Simulation summary

According to r2SCAN, ordered Cs0.8Li0.2I in R-3m (remark: without LO-TO splitting) has a highest optical phonon frequency at Γ of 197 1/cm.
At the r2SCAN level, NiZrO3 in R-3 (+1% biaxial strain in the (10-10) plane) (remark: without LO-TO splitting) shows a highest optical phonon frequency at Γ of 655 1/cm.
At the rVV10 level, ZrTe2S in P21/m (remark: without LO-TO splitting) shows a highest optical phonon frequency at Γ of 285 1/cm.
According to PBEsol, Ni2VSi2 in I4/mmm (remark: without LO-TO splitting) has a highest optical phonon frequency at Γ of 589 1/cm.
At the HSE06 level, Fe2BiSbO8 in Immm (+2.4% uniaxial strain along [100], other dimensions held) (remark: without LO-TO splitting) shows a highest optical phonon frequency at Γ of 720 1/cm.
At the PET-OMAD-S (machine-learned potential) level, ZnCdMg2Te4 in R3m (remark: without LO-TO splitting) shows a highest optical phonon frequency at Γ of 248 1/cm.
According to r2SCAN, Be2Hg2Zn3Te7 in R3m (remark: without LO-TO splitting) has a highest optical phonon frequency at Γ of 467 1/cm.
At the MACE-MPA-0 (machine-learned potential) level, ZnLaPO in R-3m (uniaxially strained by -3% along [11-20]) (remark: without LO-TO splitting) shows a highest optical phonon frequency at Γ of 388 1/cm.